Formula, Space group, Theory, Result
PrRu2Si2, I4/mmm, "r²SCAN, from the Fermi surface", average plasma frequency 4.69 eV
GdHfTaO6, Pna2_1, HSE06, theoretical smallest direct gap 5.99 eV